DFT results

Crystal, Symmetry, System, Functional, Result
(112̄0) SrMgCu₂Ga₂ surface, P3̄m1, 4.3 Å thick layer, PET-MAD-S 1.6 (machine-learned potential), E_surf 0.98 J/m^2
Fe₅Si₃, P6₃/mcm, "Sb on the Fe site (Sb_Fe) (15-fold site), 1 in every 20 substituted", HSE, substitution energy 3.01 eV
HgAl₂Te₂Se₂, P1, -, GGA-PBEsol, Voigt–Reuss–Hill shear modulus 18.06 GPa; VRH Young's modulus 45.73 GPa; maximum zone-centre vibrational frequency of the computational cell 358.2 cm⁻¹; isotropic Poisson ratio (VRH) 0.266; longitudinal wave speed c_L in a polycrystal 3.195 km/s; shear sound speed (polycrystalline) 1.804 km/s
HfZrAu₁₀Ag₄, Cmmm, -, vdW-DF-cx, DOS near E_F (about ±0.4 eV) 0.366 states/eV per atom